GGA-PBEsol predicts that SrCaGeO<sub>4</sub> [Cmcm, #63] (remark: doubtful: it relaxed to a cell whose proportions differ from the given one's by over 8%) has a formation energy of -2.57 eV/atom.

GGA-PBEsol gives Mg<sub>2</sub>Zn<sub>4</sub>S<sub>5</sub>Te [Cm, #8] a formation energy of -0.89 eV/atom.

GGA-PBEsol predicts that Rh3CuGa4 [I4/mmm] has a formation energy of -0.52 eV/atom.

GGA-PBEsol gives HfTiSi [P-62m, #189] a formation energy of -0.81 eV/atom.